tricarbonyl(2,3-dimethylbutadiene)ruthenium adsorbed on bare Mo(110), molecular adsorbate, areal density 0.89 nm⁻² by r²SCAN+rVV10 (remark: at best metastable, as a reacted form is lower in r2SCAN+rVV10) -> shortest bond from adsorbate Ru to surface Mo 2.74 Å, shortest bond from adsorbate C to surface Mo 2.17 Å, shortest bond from adsorbate O to surface Mo 2.15 Å, largest change in C-O bond length on adsorption 0.197 Å, largest change in Ru-C bond length on adsorption 0.126 Å, largest change in C-C bond length on adsorption -0.015 Å